DFT results

hydroxylated monoclinic HfO2(-111) surface (2.3 terminal OH/nm², 2.3 bridging OH/nm²), C atom (in C5O5W; bonded to O and W; C-O 1.14 Å, C-W 2.07 Å; one of 4 alike) of the adsorbed product of the step W(CO)6 → W(CO)5* + CO, 0.76 nm⁻² coverage
functional: PBEsol ΔSCF on r2SCAN+rVV10 geometries
remark: its lab check passed, but had no case like this; the product may have lower forms
C 1s binding energy (referenced to the vacuum level of the adsorbate-free surface, calibrated to one measured line): 292.04 eV

clean Ge(100)-p(2×2) surface with asymmetric dimers, C atom (bonded to 3 H and C; 3.1 Å above the adsorbate-free surface's top heavy atom) of intact adsorbed AlEt3, 0.78 nm⁻² coverage
functional: HSE06 ΔSCF on r2SCAN+rVV10 geometries
remark: its lab check passed, but had no case like this; at best metastable, as a reacted form is lower
C 1s binding energy (referenced to the vacuum level of the adsorbate-free surface, calibrated to one measured line): 288.81 eV